Simulation summary

Crystal	Space group	System	Theory	V_zz(Zn) [10²¹ V/m²]	Zn quadrupolar asymmetry parameter η_Q	⁶⁷Zn QCC [MHz]	Highest ⁶⁷Zn NQR transition frequency ν_NQR [MHz]
K4 Sb2 Zn1	No. 166	element: Zn	r²SCAN+rVV10	-14.17	0.00	41.80	12.54
Al1 Ir2 Zn1	No. 123	element: Zn	PBEsol	0.48	0.00	1.41	0.42